the gas-phase dissociative ionization e⁻ + HfCpCl → HfCl + Cp⁺ + 2 e⁻ was studied in B2GP-PLYP-D3(BJ)//ωB97X-D3(BJ) (remark: not checked against measurements; a ground state's spin is unsure; spin-contaminated), where its reaction threshold energy from thermochemistry at 0 K equals 12.94 eV.
Within CCSD(T)//ωB97X-D3(BJ), the gas-phase dissociative ionization e⁻ + MoCpCl → MoCl⁺ + Cp + 2 e⁻ (remark: not checked against measurements) is found to have a reaction threshold energy from thermochemistry at 0 K of 12.18 eV.
the gas-phase ion-pair formation e⁻ + Ti(OtBu)2 → Ti(OtBu)⁺ (rearranged) + OtBu⁻ + e⁻ was studied in B2GP-PLYP-D3(BJ)//ωB97X-D3(BJ) (remark: not checked against measurements), where its reaction threshold energy from thermochemistry at 0 K equals 9.46 eV.
the gas-phase dissociative electron attachment e⁻ + CrCl3 → CrCl2⁻ + Cl was studied in PBE0-D3(BJ)//ωB97X-D3(BJ) (remark: not checked against measurements), where its reaction threshold energy from thermochemistry at 0 K equals 0.37 eV.
Within ωB97M-V//ωB97X-D3(BJ), dissociative electron capture by gaseous VOBr3 to give VOBr2 + Br⁻ (remark: not checked against measurements; unsure, as CCSD(T) disagrees) is found to have a reaction threshold energy from thermochemistry at 0 K of -0.94 eV.
Within r2SCAN-D4//ωB97X-D3(BJ), the gas-phase dissociative ionization e⁻ + Co(C2Me2)(CO)(NO) → Co(C2Me2)(CO)⁺ + NO + 2 e⁻ (C2Me2: 2-butyne) (remark: not checked against measurements) is found to have a reaction threshold energy from thermochemistry at 0 K of 9.32 eV.
dissociative electron capture by gaseous MgI(OH) to give Mg(OH) + I⁻ was studied in CCSD(T)//ωB97X-D3(BJ) (remark: not checked against measurements), where its reaction threshold energy from thermochemistry at 0 K equals 0.49 eV.
Within ωB97M-V//ωB97X-D3(BJ), dissociative ionization of gaseous AsH2(SH) to AsH2⁺ + SH + 2e⁻ by electron impact (remark: not checked against measurements) is found to have a reaction threshold energy from thermochemistry at 0 K of 11.85 eV.
GaH⁻ formation from gaseous GaH(PH3) by electron-induced dipolar dissociation with loss of PH3⁺ was studied in ωB97M-V//ωB97X-D3(BJ) (remark: not checked against measurements), where its reaction threshold energy from thermochemistry at 0 K equals 9.98 eV.
the gas-phase dissociative ionization e⁻ + GaMe3(CO) → GaMe3⁺ + CO + 2 e⁻ was studied in r2SCAN-D4//ωB97X-D3(BJ) (remark: not checked against measurements), where its reaction threshold energy from thermochemistry at 0 K equals 8.55 eV.
Within PBE0-D3(BJ)//ωB97X-D3(BJ), the gas-phase dissociative electron attachment e⁻ + SiH2Cl → SiH2 + Cl⁻ (remark: not checked against measurements) is found to have a reaction threshold energy from thermochemistry at 0 K of 0.36 eV.
Within ωB97M-V//ωB97X-D3(BJ), the gas-phase dissociative electron attachment e⁻ + Se(NCO)2 → Se(NCO) + NCO⁻ (remark: not checked against measurements) is found to have a reaction threshold energy from thermochemistry at 0 K of -1.04 eV.
the electron-attachment-induced fragmentation of vapor-phase CCl2BrI into CCl2Br⁻ and neutral I was studied in CCSD(T)//ωB97X-D3(BJ) (remark: not checked against measurements), where its reaction threshold energy from thermochemistry at 0 K equals -0.55 eV.
Within ωB97M-V//ωB97X-D3(BJ), the gas-phase dissociative ionization e⁻ + TeMeCl → TeCl⁺ + CH3 + 2 e⁻ (remark: not checked against measurements) is found to have a reaction threshold energy from thermochemistry at 0 K of 11.10 eV.
Within r2SCAN-D4//ωB97X-D3(BJ), the gas-phase dissociative electron attachment e⁻ + TaF(NH2) → TaF + NH2⁻ (remark: not checked against measurements; a ground state's spin is unsure) is found to have a reaction threshold energy from thermochemistry at 0 K of 4.21 eV.
Within CCSD(T)//ωB97X-D3(BJ), the gas-phase reaction e + TiCl(OH) → Ti(OH) + Cl⁺ + 2e (remark: not checked against measurements; a ground state's spin is unsure) is found to have a reaction threshold energy from thermochemistry at 0 K of 18.25 eV.